Compound; Symmetry; Case; Method; Remark; Result
sapphire (alumina); -; Au_i center, net spin 0 μB at charge +1 and 1 μB at charge 0, in a metastable form at charge +1; DD-r2SCAN; "one charge is never the lowest (negative U); from an extrapolated curve; such barriers missed their lab check, and real ones can be far lower"; classical capture barrier from the configuration-coordinate curves (electron capture at charge +1) 0.60 eV
α-quartz silica; P3221; Au_Si center, net spin 1 μB at charge -2 and 0 μB at charge -3, in a metastable form at charge -2; HSE06 hybrid DFT; "an unsure charge correction; one vibration describes it poorly; such barriers missed their lab check, and real ones can be far lower"; "classical capture barrier from the configuration-coordinate curves (electron capture at charge -2) 0.02 eV; Marcus capture barrier (electron capture at charge -2) 0.01 eV"